{"compound": "pristine W(110)", "system": "reaction Ru(EtCp)2 → C14H17Ru* + H* (by C-H scission; Ru(EtCp)2 = bis(ethylcyclopentadienyl)ruthenium) at a full inhibitor layer of bis(dimethylamino)dimethylsilane (bound by SiMe2(NMe2)2 → SiC4H12N* + C2H6N*; 1.3 per nm²), 1.48 nm² surface unit cell", "method": "r2SCAN+rVV10", "remark": "an unconfirmed saddle; the inhibitors move aside, over an unknown barrier", "TS bond length of the reacting C–H pair [Å]": 1.43, "TS bond length of the reacting H–W pair [Å]": 2.26, "TS bond length of the reacting C–W pair [Å]": 2.34}
{"compound": "pristine Ru(0001)", "system": "reaction HfCp(NMe2)3 → C11H22HfN3* + H* (by C-H scission; HfCp(NMe2)3 = (cyclopentadienyl)tris(dimethylamido)hafnium) at a full inhibitor layer of trimethylamine (bound by NMe3 → C3H8N* + ½ H2; 3.2 per nm²), less one molecule per cell,, 1.57 nm² surface unit cell", "method": "r2SCAN+rVV10", "TS bond length of the reacting C–H pair [Å]": 1.57, "TS bond length of the reacting H–Ru pair [Å]": 1.70, "TS bond length of the reacting C–Ru pair [Å]": 2.40}
{"compound": "pristine Mo(110)", "system": "reaction Mo(PhEt)2 → C16H19Mo* + H* (by C-H scission; Mo(PhEt)2 = bis(ethylbenzene)molybdenum) at a full inhibitor layer of pyridine (bound by pyridine → C5H4N* + ½ H2; 4.6 per nm²), 1.54 nm² surface unit cell", "method": "r2SCAN+rVV10", "TS bond length of the reacting C–H pair [Å]": 1.63, "TS bond length of the reacting H–Mo pair [Å]": 1.84, "TS bond length of the reacting C–Mo pair [Å]": 2.38}